Calculated properties

r2SCAN run on La3LuO6 (Cm) finished: effective mass of electrons = 1.48 m_e